Simulation summary

compound & symmetry & system & functional & enthalpy of formation [eV/atom] & expt. \\
\hline
Th$_3$Rh$_2$HgPb$_3$ & P6$_3$mc & without spin polarization & r2SCAN & -0.61 & - \\
AgBi2O2I3 & I4/mmm & - & r2SCAN+rVV10 & -0.86 & - \\
BaVS$_3$ & P4/mmm & - & r2SCAN & -1.51 & - \\
ZrRhSn & P$\bar{6}$2m & - & r2SCAN & -0.82 & - \\
LiScMgPt & P4/nmm & - & r2SCAN & -0.73 & - \\
Sb$_2$O$_3$ & C2 & without spin polarization & r2SCAN+rVV10 & -1.34 & Sb2O3 (phase not stated): formation enthalpy -163 kcal/mol (calorimetry) \\
Sr2FeO3Cl & P4/nmm & - & r2SCAN+U+rVV10 & -2.67 & - \\
wolframite-type NiMoO4 & P2/c & - & r2SCAN & -1.84 & NiMoO4 (C2/m): formation enthalpy -251.3 kcal/mol, or -1.816 eV/atom (298 K) \\